DFT results

Q: What does GGA-PBEsol give for the band of the Hf-Cl stretch of Cl bonded to Hf (mixed with the bend of OH bonded to C and Hf; one mode per cell) at the reacting site after the step O-HfCl3* + glycol → O-HfCl2(OCH2CH2OH)* + HCl (earlier: HfCl4 binds at O-H and loses Cl as HCl) on hydroxylated α-cristobalite SiO$_{2}$(101) (single silanols, 4.9 OH/nm²) (lateral cell size 1.6 nm²) (remark: such values missed their lab check in r2SCAN+rVV10; another conformer than in r2SCAN+rVV10; the product may have lower forms; less sure, as it couples to atoms that were held)?
A: The harmonic wavenumber is 353 cm-1.